First-principles data

We ran ωB97M(2) with measured sublimation enthalpies on the reaction 2 MoOCl4(g) + 3 H2(g) → Mo(s) + MoO2Cl2(g) + 6 HCl(g) (remark: the same calculation in ωB97M-V missed its lab check) and found that its reaction enthalpy at 298 K is -0.61 eV. We ran LAK on r2SCAN geometries on an O atom (bonded to 1 Ga and 3 Zn; 3.51 Å from the defect) at an O vacancy (charge +2; the missing O was bonded to 1 Ga and 3 Zn; nearest metals Zn at 2.3 Å, Zn at 2.8 Å, Zn at 3.3 Å, Zn at 3.3 Å and Zn at 3.6 Å) in Ga-Zn-O in the amorphous phase (Ga:Zn at. ratio 1:2) (remark: such values missed their lab check; a learned potential made the glass; includes a lasting rearrangement of the glass) and found that its quadrupole coupling C_Q of ¹⁷O is 2.84 MHz. We ran r2SCAN+rVV10 on ZrCl₄ on Cl-precovered Cu(100) c(2×2) (0.5 ML Cl, fourfold hollow sites) (coverage 0.99 per nm², intact) and found that its net Bader charge on the adsorbate is 0.00 e and its work function change on adsorption is 0.23 eV. We ran DFT (r2SCAN) on a tellurium-for-oxygen substitution in monoclinic hafnium oxide [P2₁/c] (charge +2, on the O site with 3 Hf at 2.04 to 2.14 Å) (remark: such values missed their lab check) and found that its initial-state O 1s binding-energy shift from the perfect crystal (one atom 2.4 Å from the defect's centre) is 1.17 eV, its initial-state O 1s binding-energy shift from the perfect crystal (one atom 2.5 Å from the defect's centre) is 0.97 eV, its initial-state O 1s binding-energy shift from the perfect crystal (mean over 2 atoms 2.7 Å from the defect's centre) is 0.62 eV, its initial-state O 1s binding-energy shift from the perfect crystal (one atom 2.8 Å from the defect's centre) is 0.53 eV, its initial-state O 1s binding-energy shift from the perfect crystal (one atom 2.9 Å from the defect's centre, the lower in value of 2 sorts there) is 0.41 eV and its initial-state O 1s binding-energy shift from the perfect crystal (one atom 2.9 Å from the defect's centre, the higher in value of 2 sorts there) is 0.54 eV. We ran PBEsol on HSE06 geometries on a tantalum-for-zirconium substitution adjacent to a scandium-for-zirconium substitution in m-zirconia (charge +1, spin 1/2, about C1 symmetry, nucleus: Zr with 7 O at 2.06 to 2.23 Å, 2.2 Å from the atom with the most spin) (remark: the isotropic part lacks core polarization) and found that its axial ⁹¹Zr hyperfine coupling b (A∥ = a + 2b) is 0.30 MHz. We ran RPBE on rescaled r2SCAN geometries on interstitial F in VN [P-6m2] (most stable site, F next to 3 V and 6 N, F taken from F2 gas) (remark: not checked against measurements) and found that its solution energy (without zero-point energy) is 2.49 eV and its solution energy (with zero-point energy from r2SCAN) is 2.59 eV. When an O atom (bonded to 1 In, 1 Ga and 1 Zn; 1.62 Å from the defect) at interstitial H (charge -1; as a hydroxyl; nearest metals In at 2.4 Å, In at 2.6 Å, Zn at 2.6 Å, Zn at 2.8 Å and Ga at 2.9 Å) in a-InGaZnO₄ (cooling rate 270 K/ps) is calculated with HSE06 on r2SCAN geometries (remark: such values missed their lab check; a learned potential made the glass; it may ionize in a larger cell; metals trap two of the electrons, and in HSE06 such forms are almost never as stable as charge +1; includes a lasting rearrangement of the glass), the quadrupole coupling C_Q of ¹⁷O is 2.27 MHz. We ran RPBE//rev-vdW-DF2 on the reaction CoCp2* + H* → Co(Cp)* + CpH* on Co(0001) (remark: this method puts whole depositions too far uphill) and found that its reaction energy (each species adsorbed separately) is -0.23 eV.